Computed values

MgZrIrGa (P3̄) / DFT (r2SCAN) / E_form: -0.67 eV per atom
Ca₇(CN₂)₃F₈ (C2/m) / r2SCANh / calculated band gap: 4.92 eV
D022 TaPt₃ (I4/mmm) / DFT (r2SCAN) / rigidity modulus: 118 GPa / Young's modulus E: 311 GPa
SrAuO₂ (C2/m) / DFT (r2SCAN) / ρ_calc: 8.31 g/cc / energy relative to competing phases: 47 meV atom⁻¹ / cohesive energy Ec: 4.39 eV per atom
Ta₁₀Co₁₀AlGe₉ (P4̄) / DFT (r2SCAN) / ρ_calc: 11.22 g/cc / energy relative to competing phases: 41 meV atom⁻¹ / cohesive energy Ec: 5.95 eV per atom / DOS(EF): 0.48 per eV per atom
Ir3Ge2Te (Pnma) / r2SCAN+rVV10 / total magnetic moment per atom: 0.00 μB per atom
Sc₁₄Os₃Te₈ (P4/mnc) / r2SCAN+rVV10 / largest atom-resolved magnetic moment: 0.35 Bohr magnetons / magnetization: 0.00 T / magnitude of the spin polarization at the Fermi level: 0.00 % / energy by which FM order is favored over the best competing order: -5 meV per magnetic atom
CuInTeS (I212121) / Boltzmann equation in r2SCAN+rVV10 / proportion of κL due to wave-like phonon tunnelling at 300 K (Boltzmann equation, r2SCAN): 1.45 % / max-to-min anisotropy ratio of the phonon thermal conductivity at 300 K from r²SCAN BTE calculations: 1.33 / lowest principal lattice thermal conductivity at 300 K from the phonon Boltzmann equation with r2SCAN force constants: 4.57 W/(m K) / average phonon broadening relative to mode frequency at 300 K from the BTE with the r2SCAN functional: 1.88 % / isotropically averaged lattice contribution to the thermal conductivity at 300 K (vdW-corrected r2SCAN): 5.5 W/(m K)
ScInS₂ (R3̄m) / DFT (r2SCAN) / ρ_calc: 4.10 g/cc / energy relative to competing phases: 49 meV atom⁻¹ / cohesive energy Ec: 4.58 eV per atom
KBaTlGe (F4̄3m) / DFT (r2SCAN) / E_form: -0.23 eV per atom
indium monosulfide (InS) (P3̄m1) / r2SCAN+rVV10 / K0: 30 GPa
MnO2 (Pbcn), (111) surface / DFT (r2SCAN) / surface energy σ: 1.43 J m⁻²
Li₁₆Cu₅Al₁₁ (F4̄3m) / DFT (PBEsol) / total magnetic moment per atom: 0.00 μB per atom
Zr₃BeB₅ (P6̄2m), spin-orbit: if heavy / DFT (r2SCAN) / phonon-limited resistivity at 300 K along the most conductive direction (r2SCAN, with any spin-orbit correction): 8.18 uOhm cm / resistivity anisotropy ρ_max/ρ_min (r2SCAN, with any spin-orbit correction): 1.45 / phonon-limited resistivity at 77 K from the Ziman formula (r2SCAN, including any spin-orbit correction): 0.49 uOhm cm / phonon-limited temperature coefficient of resistivity α (300 K): 0.503 % per K / electron Drude lifetime τD at T = 300 K from r2SCAN, with spin–orbit correction if any: 23.7 fs / unscreened free-carrier plasma energy (r2SCAN meta-GGA, any SOC correction included): 4.76 eV
Ra₂TiO₄ (P2₁/c) / DFT (r2SCAN) / K0: 62 GPa
HfNbONS2 (P21) / r2SCAN+rVV10 / ρ_calc: 6.89 g/cc / energy relative to competing phases: 55 meV atom⁻¹ / cohesive energy Ec: 6.49 eV per atom
magnesium polonide (MgPo) (P6₃mc) / strained cells' levels (r2SCAN, without spin-orbit coupling) / conduction-band deformation potential: 3.0 eV
Zr₄Mo₃Re₃Tc₂ (P6̄m2) / DFT (r2SCAN) / E_form: -0.29 eV per atom
CdIn (I4₁md) / DFT (PBEsol) / E_form: 0.05 eV per atom
HgBeSe₂ (I4̄2d), (001)-oriented surface / r2SCAN+rVV10 / surface energy σ: 0.57 J m⁻²
Zr₅Zn₄ (I4/mmm), (112)-oriented surface / DFT (r2SCAN) / surface energy σ: 1.89 J m⁻²
Cd₂Si₃Se₇S (Cm) / DFT (r2SCAN) / K0: 16 GPa
Cs5Ta2Nb3O10F10 (Cm), (010) surface / DFT (r2SCAN) / surface energy σ: 0.16 J m⁻²
distrontium iridium tetroxide (Sr₂IrO₄) (P6̄2m), (101̄0)-oriented surface / DFT (r2SCAN) / surface energy σ: 1.07 J m⁻²